Calculated properties

[LDA] Rb₂InBiCl₆ [R3] (remark: doubtful: it includes the strain energy of another functional's geometry): ΔHf = -1.50 eV/atom
[r2SCAN] RbK2TlI4 [P2/m]: volume = 45.9 Å³/atom
[HISS] Co₂Al₂PbSi [Imma]: calculated band-gap energy = 0.00 eV
[MACE-MPA-0 (machine-learned potential)] Al₂CO [R3̄m], biaxially strained by +2% in the (112̄0) plane: lowest zone-centre optic mode frequency (negative when imaginary) = 117.2 1/cm